At the DFT (PBEsol) level, Mn3Fe2Ni2 [Imm2, #44] (remark: doubtful) shows a total magnetic moment per atom of 0.30 μ_B/atom. According to DFT-LDA, MnBiO3 [Pm-3m, #221] has a total magnetic moment per atom of 0.73 μ_B/atom. Experimentally, MnBiO3 (monoclinic perovskite, C2/c) has a saturation moment per atom of 0.72 μB. At the DFT (PBEsol) level, Co2Cu2Ni3 [R3m] shows a total magnetic moment per atom of 0.71 μ_B/atom. According to DFT (PBEsol), Mn2FeAl5 [Amm2, #38] has a total magnetic moment per atom of 0.73 μ_B/atom. At the WC level, MnHg3Se4 [P-43m, #215] (FM) shows a total magnetic moment per atom of 0.62 μ_B/atom. At the DFT (r2SCAN) level, pyrochlore Lu2Os2O7 shows a total magnetic moment per atom of 0.36 μ_B/atom. According to DFT (PBEsol), Fe4CoZn5 [P4/mmm, #123] (at the lattice parameters of Fe4CoAl5) has a total magnetic moment per atom of 0.78 μ_B/atom. According to DFT (PBEsol), VSe [P63/mmc, #194] (under biaxial strain of -2% in the (0001) plane) (remark: not the ground state) has a total magnetic moment per atom of 0.94 μ_B/atom.